DFT results

CdBr2(0001) [4H polytype]/La2O2Se(0001), coincidence cell 2 / r2SCAN+rVV10 with HSE06 band edges / valence offset (film less substrate) -3.05 eV / conduction offset (film less substrate) -2.43 eV